PBEsol gives Fe$_{2}$CoNiB$_{4}$ in Pm, no. 6 (-1.5% biaxial strain in the (100) plane) a maximum distance from Co to its first-shell neighbors of 2.154 Å and a strain component in the direction normal to (100) of 1.360 %.